Calculated properties

DFT-PBEsol gives Fe5Co3PtNi in Amm2 an enthalpy of formation of -0.01 eV atom⁻¹. DFT-PBE gives Ba2MnNiO6 in P4/mmm an enthalpy of formation of -1.77 eV atom⁻¹. LAK gives NbTiO4 in Cmmm (remark: doubtful: it includes the strain energy of another functional's geometry) an enthalpy of formation of -3.05 eV atom⁻¹. r²SCAN+D3(BJ) gives Cs4TiGeCl12 in R-3m an enthalpy of formation of -1.97 eV atom⁻¹. DFT-PBE predicts that ordered Ba0.5Sr0.5TiO3 in Cm (remark: doubtful: it includes the strain energy of another functional's geometry) has an enthalpy of formation of -3.08 eV atom⁻¹. DFT-PBEsol gives RuPtCuAl3 in Pmmm an enthalpy of formation of -0.33 eV atom⁻¹. SevenNet-l3i5+D3(BJ) (machine-learned potential) gives NaYF2I2 in R3m an enthalpy of formation of -2.53 eV atom⁻¹. DFT (LDA) predicts that Cs6OCl4 in R-3c (remark: doubtful: it includes the strain energy of another functional's geometry) has an enthalpy of formation of -2.13 eV atom⁻¹.